{"formula": "orthorhombic PdNbSi", "sg": "No. 62", "case": "substitutional platinum on the palladium site, sublattice concentration 1/8", "xc": "vdW-DF2", "D(E) averaged from about 0.4 eV below to about 0.4 eV above EF [states/eV per atom]": 0.566}
{"formula": "tetragonal Al2Nb2Ti", "sg": "No. 127", "case": "neutral hydrogen interstitial defect, cell size N_atoms = 30", "xc": "r²SCAN", "D(E) averaged from about 0.4 eV below to about 0.4 eV above EF [states/eV per atom]": 0.638}
{"formula": "rhombohedral SnRe3S4Te4", "sg": "No. 160", "xc": "HSE06", "D(E) averaged from about 0.4 eV below to about 0.4 eV above EF [states/eV per atom]": 0.326}
{"formula": "tetragonal Ni9CoFe2", "sg": "No. 123", "case": "substitutional aluminum on the cobalt site, sublattice concentration 1/4", "xc": "r2SCAN+rVV10", "D(E) averaged from about 0.4 eV below to about 0.4 eV above EF [states/eV per atom]": 0.719, "spin polarization ratio near the Fermi energy [%]": -60.67, "total magnetization of the cell [μB]": 55.22, "highest spin magnetic moment among all atomic sites [μB]": 3.180}
{"formula": "GeSi4C4Sn", "sg": "Cm", "case": "neutral C-on-Si antisite (4-fold site), 30-atom cell", "xc": "rev-vdW-DF2", "remark": "doubtful: the cells may differ in a second way, such as a distortion that only some of them made, so their differences needn't come from the stated change", "D(E) averaged from about 0.4 eV below to about 0.4 eV above EF [states/eV per atom]": 0.103}
{"formula": "tetragonal In2AuBaGe", "sg": "No. 107", "case": "neutral missing gold atom, cell size N_atoms = 25", "xc": "rev-vdW-DF2", "D(E) averaged from about 0.4 eV below to about 0.4 eV above EF [states/eV per atom]": 0.400}
{"formula": "orthorhombic Pd5PtZr2", "sg": "No. 55", "case": "neutral missing platinum atom, cell size N_atoms = 32", "xc": "r²SCAN", "D(E) averaged from about 0.4 eV below to about 0.4 eV above EF [states/eV per atom]": 0.461}
{"formula": "tetragonal SnMoW", "sg": "No. 139", "case": "substitutional manganese on the molybdenum site, sublattice concentration 1/10", "xc": "r²SCAN", "D(E) averaged from about 0.4 eV below to about 0.4 eV above EF [states/eV per atom]": 0.388}
{"formula": "orthorhombic MoWTa2S8", "sg": "No. 44", "case": "substitutional bromine on the sulfur site (site 4 of 4), sublattice concentration 1/16", "xc": "rVV10", "D(E) averaged from about 0.4 eV below to about 0.4 eV above EF [states/eV per atom]": 0.445}
{"formula": "rhombohedral Al4Pt3Rh", "sg": "No. 146", "case": "substitutional palladium on the platinum site, sublattice concentration 1/12", "xc": "r²SCAN", "D(E) averaged from about 0.4 eV below to about 0.4 eV above EF [states/eV per atom]": 0.398}
{"formula": "monoclinic Al6Ni3NbTa2", "sg": "No. 8", "xc": "HSE06", "D(E) averaged from about 0.4 eV below to about 0.4 eV above EF [states/eV per atom]": 0.455}
{"formula": "rhombohedral Al8C3N4", "sg": "No. 166", "case": "substitutional silicon on the aluminum site (next to 3 C), 3.12% Si-doped", "xc": "r2SCAN+rVV10", "D(E) averaged from about 0.4 eV below to about 0.4 eV above EF [states/eV per atom]": 0.041}